Computed values

Crystal, System, Method, Remark, Result
non-crystalline Ga-Zn oxide of metal composition Ga:Zn = 5:1, "Ga atom (bonded to 5 O; to 4 O without the defect; 2.53 Å from the defect) at interstitial H (charge -1; as a hydroxyl; nearest metals Ga at 2.5 Å, Zn at 2.6 Å, Ga at 2.7 Å, Zn at 2.8 Å and Ga at 3.0 Å)", LAK on r2SCAN geometries, such values missed their lab check; a learned potential made the glass; metals trap two of the electrons, ⁷¹Ga quadrupolar coupling constant C_Q 11.7 MHz
amorphous In-Ga oxide (In:Ga = 1:5), "Ga atom (bonded to 4 O; 3.05 Å from the defect) at an O vacancy holding one H (charge +1; as H on metal; the missing O was bonded to 3 Ga; nearest metals Ga at 1.8 Å, Ga at 2.0 Å, Ga at 2.1 Å, Ga at 3.1 Å and Ga at 3.6 Å)", DFT-r2SCAN, such values missed their lab check; a learned potential made the glass, ⁷¹Ga quadrupolar coupling constant C_Q -14.7 MHz; electric field gradient asymmetry parameter 0.65